Computed values

compound & symmetry & functional & result \\
\hline
CuSc2Ge & P2_1/m, no. 11 & r²SCAN & Js 0.13 T; spin polarisation P(EF) 40 % \\
GaRuFe2 & P4/mmm, no. 123 & r²SCAN & Js 1.46 T; spin polarisation P(EF) -11 % \\
Sn2PuKBr8 & P2/m, no. 10 & r2SCAN+rVV10 & Js 0.14 T \\
NiPt2Au & P4mm & r²SCAN & Js 0.28 T; spin polarisation P(EF) -50 % \\